TlAgCd2Se4 in Cm | DFT (r2SCAN) | density ρ: 6.10 g/cm^3 | E_compound − E_competing phases: 20 meV per atom | crystal binding energy relative to isolated atoms: 2.64 eV atom⁻¹ | total density of states (TDOS) at EF: 0.02 per eV per atom